r2SCAN + spin-orbit coupling predicts that electrons in AsOF3 in P1 has a Seebeck coefficient (1e+18 cm⁻³ doping, 300 K) of -458 μV/K, a Seebeck coefficient (1e+19 cm⁻³ doping, 300 K) of -264 μV/K, a Seebeck coefficient (1e+20 cm⁻³ doping, 300 K) of -100 μV/K and a Seebeck coefficient (1e+21 cm⁻³ doping, 300 K) of -26 μV/K.

r2SCAN + spin-orbit coupling predicts that holes in Ge3AsP2 in C2/m (remark: The undoped crystal's own electrons and holes change the coefficient by 10 μV/K or more up to 10¹⁹ per cm³ at 900 K, and the second set's often at heavier doping and lower temperature too. Those values hang on the gap, and on giving electrons and holes the same relaxation time. r2SCAN usually makes a gap too narrow. HSE06 gives these bands a gap of 1.07 eV) has a Seebeck coefficient (1e+18 cm⁻³ doping, 300 K) of 452 μV/K, a Seebeck coefficient (1e+19 cm⁻³ doping, 300 K) of 258 μV/K, a Seebeck coefficient (1e+20 cm⁻³ doping, 300 K) of 98 μV/K and a Seebeck coefficient (1e+21 cm⁻³ doping, 300 K) of 15 μV/K.

HSE06 + spin-orbit coupling gives hole transport in tetragonal Ag3CuS2 in I41/a, no. 88 a Seebeck coefficient (1e+18 cm⁻³ doping, 300 K) of 712 μV/K, a Seebeck coefficient (1e+19 cm⁻³ doping, 300 K) of 514 μV/K, a Seebeck coefficient (1e+20 cm⁻³ doping, 300 K) of 315 μV/K and a Seebeck coefficient (1e+21 cm⁻³ doping, 300 K) of 118 μV/K.

HSE06 + spin-orbit coupling gives hole transport in monoclinic Mg(HSeO3)2 in P21/c, no. 14 (remark: The holes are so heavy that they may hop rather than move in bands, which the calculation assumes) a Seebeck coefficient (1e+18 cm⁻³ doping, 300 K) of 770 μV/K, a Seebeck coefficient (1e+19 cm⁻³ doping, 300 K) of 572 μV/K, a Seebeck coefficient (1e+20 cm⁻³ doping, 300 K) of 374 μV/K and a Seebeck coefficient (1e+21 cm⁻³ doping, 300 K) of 177 μV/K.

HSE06 + spin-orbit coupling predicts that holes in In2SbP in I-42d has a Seebeck coefficient (1e+18 cm⁻³ doping, 300 K) of 386 μV/K, a Seebeck coefficient (1e+19 cm⁻³ doping, 300 K) of 216 μV/K, a Seebeck coefficient (1e+20 cm⁻³ doping, 300 K) of 96 μV/K and a Seebeck coefficient (1e+21 cm⁻³ doping, 300 K) of 34 μV/K.

HSE06 + spin-orbit coupling predicts that electrons as charge carriers in filled skutterudite ThRu4P12 has a Seebeck coefficient (1e+18 cm⁻³ doping, 300 K) of -686 μV/K, a Seebeck coefficient (1e+19 cm⁻³ doping, 300 K) of -491 μV/K, a Seebeck coefficient (1e+20 cm⁻³ doping, 300 K) of -299 μV/K and a Seebeck coefficient (1e+21 cm⁻³ doping, 300 K) of -131 μV/K.

HSE06 + spin-orbit coupling predicts that electrons as charge carriers in cubic KHgF3 in Pm-3m, no. 221 has a Seebeck coefficient (1e+18 cm⁻³ doping, 300 K) of -373 μV/K, a Seebeck coefficient (1e+19 cm⁻³ doping, 300 K) of -185 μV/K and a Seebeck coefficient (1e+20 cm⁻³ doping, 300 K) of -54 μV/K.

r2SCAN + spin-orbit coupling gives holes in IrAsSe in Pca21 a Seebeck coefficient (1e+18 cm⁻³ doping, 300 K) of 611 μV/K, a Seebeck coefficient (1e+19 cm⁻³ doping, 300 K) of 415 μV/K, a Seebeck coefficient (1e+20 cm⁻³ doping, 300 K) of 232 μV/K and a Seebeck coefficient (1e+21 cm⁻³ doping, 300 K) of 85 μV/K.

r2SCAN + spin-orbit coupling predicts that electrons as charge carriers in monoclinic C10H8AgN3O2 in P2/c, no. 13 (remark: The undoped crystal's own electrons and holes change the coefficient by 10 μV/K or more up to 10¹⁹ per cm³ at 900 K, and the second set's often at heavier doping and lower temperature too. Those values hang on the gap, and on giving electrons and holes the same relaxation time. r2SCAN usually makes a gap too narrow. HSE06 gives these bands a gap of 2.16 eV) has a Seebeck coefficient (1e+18 cm⁻³ doping, 300 K) of -675 μV/K, a Seebeck coefficient (1e+19 cm⁻³ doping, 300 K) of -476 μV/K, a Seebeck coefficient (1e+20 cm⁻³ doping, 300 K) of -280 μV/K and a Seebeck coefficient (1e+21 cm⁻³ doping, 300 K) of -92 μV/K.

HSE06 + spin-orbit coupling gives hole transport in monoclinic OsSi2 in C2/m, no. 12 a Seebeck coefficient (1e+18 cm⁻³ doping, 300 K) of 449 μV/K, a Seebeck coefficient (1e+19 cm⁻³ doping, 300 K) of 384 μV/K, a Seebeck coefficient (1e+20 cm⁻³ doping, 300 K) of 194 μV/K and a Seebeck coefficient (1e+21 cm⁻³ doping, 300 K) of 40 μV/K.

r2SCAN + spin-orbit coupling gives electrons as charge carriers in monoclinic Na2SnO3 in C2/c, no. 15 a Seebeck coefficient (1e+18 cm⁻³ doping, 300 K) of -359 μV/K, a Seebeck coefficient (1e+19 cm⁻³ doping, 300 K) of -173 μV/K and a Seebeck coefficient (1e+20 cm⁻³ doping, 300 K) of -50 μV/K.

r2SCAN + spin-orbit coupling gives hole transport in rhombohedral Ga7Te10 in R32, no. 155 (remark: The undoped crystal's own electrons and holes change the coefficient by 10 μV/K or more up to 10¹⁹ per cm³ at 900 K, and the second set's often at heavier doping and lower temperature too. Those values hang on the gap, and on giving electrons and holes the same relaxation time. r2SCAN usually makes a gap too narrow. In the DFT code and without spin-orbit coupling, HSE06 gives these bands a gap of 1.58 eV) a Seebeck coefficient (1e+18 cm⁻³ doping, 300 K) of 586 μV/K, a Seebeck coefficient (1e+19 cm⁻³ doping, 300 K) of 389 μV/K, a Seebeck coefficient (1e+20 cm⁻³ doping, 300 K) of 197 μV/K and a Seebeck coefficient (1e+21 cm⁻³ doping, 300 K) of 16 μV/K.

HSE06 + spin-orbit coupling predicts that hole transport in tetragonal MgBeTe2 in P-4m2, no. 115 has a Seebeck coefficient (1e+18 cm⁻³ doping, 300 K) of 395 μV/K, a Seebeck coefficient (1e+19 cm⁻³ doping, 300 K) of 214 μV/K, a Seebeck coefficient (1e+20 cm⁻³ doping, 300 K) of 106 μV/K and a Seebeck coefficient (1e+21 cm⁻³ doping, 300 K) of 41 μV/K.

r2SCAN + spin-orbit coupling gives electrons as charge carriers in trigonal Ba3SrTa2O9 in P-3m1, no. 164 a Seebeck coefficient (1e+18 cm⁻³ doping, 300 K) of -534 μV/K, a Seebeck coefficient (1e+19 cm⁻³ doping, 300 K) of -343 μV/K, a Seebeck coefficient (1e+20 cm⁻³ doping, 300 K) of -194 μV/K and a Seebeck coefficient (1e+21 cm⁻³ doping, 300 K) of -88 μV/K.

HSE06 + spin-orbit coupling predicts that electrons as charge carriers in trigonal Cs3As5O9 in P31m, no. 157 has a Seebeck coefficient (1e+18 cm⁻³ doping, 300 K) of -439 μV/K, a Seebeck coefficient (1e+19 cm⁻³ doping, 300 K) of -246 μV/K, a Seebeck coefficient (1e+20 cm⁻³ doping, 300 K) of -88 μV/K and a Seebeck coefficient (1e+21 cm⁻³ doping, 300 K) of -25 μV/K.

HSE06 + spin-orbit coupling predicts that electrons as charge carriers in diamond cubic Sn has a Seebeck coefficient (1e+18 cm⁻³ doping, 300 K) of -176 μV/K, a Seebeck coefficient (1e+19 cm⁻³ doping, 300 K) of -192 μV/K and a Seebeck coefficient (1e+20 cm⁻³ doping, 300 K) of -70 μV/K.

HSE06 + spin-orbit coupling predicts that holes in BaZr2F10 in C2/c (remark: The holes are so heavy that they may hop rather than move in bands, which the calculation assumes) has a Seebeck coefficient (1e+18 cm⁻³ doping, 300 K) of 770 μV/K, a Seebeck coefficient (1e+19 cm⁻³ doping, 300 K) of 572 μV/K, a Seebeck coefficient (1e+20 cm⁻³ doping, 300 K) of 373 μV/K and a Seebeck coefficient (1e+21 cm⁻³ doping, 300 K) of 170 μV/K.

r2SCAN + spin-orbit coupling predicts that holes in DyAs in Fm-3m (remark: The undoped crystal's own electrons and holes change the coefficient by 10 μV/K or more up to 10²⁰ per cm³ at 300 K, up to 10²¹ at 600 K and up to 10²¹ at 900 K, and the second set's often at heavier doping and lower temperature too. Those values, of which some even have their sign reversed, hang on the overlap, and on giving electrons and holes the same relaxation time. r2SCAN can close a real gap. In the DFT code and without spin-orbit coupling, HSE06 gives these bands no gap) has a Seebeck coefficient (1e+18 cm⁻³ doping, 300 K) of -7 μV/K, a Seebeck coefficient (1e+19 cm⁻³ doping, 300 K) of -7 μV/K, a Seebeck coefficient (1e+20 cm⁻³ doping, 300 K) of -6 μV/K and a Seebeck coefficient (1e+21 cm⁻³ doping, 300 K) of 11 μV/K.

HSE06 + spin-orbit coupling predicts that electrons as charge carriers in monoclinic Ag2HgGeTe2Se2 in C2, no. 5 has a Seebeck coefficient (1e+18 cm⁻³ doping, 300 K) of -199 μV/K, a Seebeck coefficient (1e+19 cm⁻³ doping, 300 K) of -68 μV/K and a Seebeck coefficient (1e+20 cm⁻³ doping, 300 K) of -52 μV/K.

DFT-HSE06 gives electrons as charge carriers in M-fergusonite ErNbO4 a Seebeck coefficient (1e+18 cm⁻³ doping, 300 K) of -663 μV/K, a Seebeck coefficient (1e+19 cm⁻³ doping, 300 K) of -465 μV/K, a Seebeck coefficient (1e+20 cm⁻³ doping, 300 K) of -272 μV/K and a Seebeck coefficient (1e+21 cm⁻³ doping, 300 K) of -114 μV/K.

HSE06 + spin-orbit coupling predicts that holes in La2Ti2O5S2 in I4/mmm has a Seebeck coefficient (1e+18 cm⁻³ doping, 300 K) of 485 μV/K, a Seebeck coefficient (1e+19 cm⁻³ doping, 300 K) of 288 μV/K, a Seebeck coefficient (1e+20 cm⁻³ doping, 300 K) of 109 μV/K and a Seebeck coefficient (1e+21 cm⁻³ doping, 300 K) of 43 μV/K.

HSE06 + spin-orbit coupling predicts that electrons in BaBi2O4 in R-3m has a Seebeck coefficient (1e+18 cm⁻³ doping, 300 K) of -716 μV/K, a Seebeck coefficient (1e+19 cm⁻³ doping, 300 K) of -518 μV/K, a Seebeck coefficient (1e+20 cm⁻³ doping, 300 K) of -321 μV/K and a Seebeck coefficient (1e+21 cm⁻³ doping, 300 K) of -135 μV/K.

r2SCAN + spin-orbit coupling predicts that electrons as charge carriers in monoclinic Al(SO4)(OH) in C2/c, no. 15 has a Seebeck coefficient (1e+18 cm⁻³ doping, 300 K) of -402 μV/K, a Seebeck coefficient (1e+19 cm⁻³ doping, 300 K) of -212 μV/K and a Seebeck coefficient (1e+20 cm⁻³ doping, 300 K) of -68 μV/K.

r2SCAN + spin-orbit coupling gives hole transport in monoclinic InTeSe3 in P21/m, no. 11 (remark: The undoped crystal's own electrons and holes change the coefficient by 10 μV/K or more up to 10²¹ per cm³ at 300 K, up to 10²¹ at 600 K and up to 10²¹ at 900 K, and the second set's often at heavier doping and lower temperature too. Those values hang on the overlap, and on giving electrons and holes the same relaxation time. r2SCAN can close a real gap. HSE06 gives these bands no gap) a Seebeck coefficient (1e+18 cm⁻³ doping, 300 K) of 4 μV/K, a Seebeck coefficient (1e+19 cm⁻³ doping, 300 K) of 4 μV/K, a Seebeck coefficient (1e+20 cm⁻³ doping, 300 K) of 7 μV/K and a Seebeck coefficient (1e+21 cm⁻³ doping, 300 K) of 21 μV/K.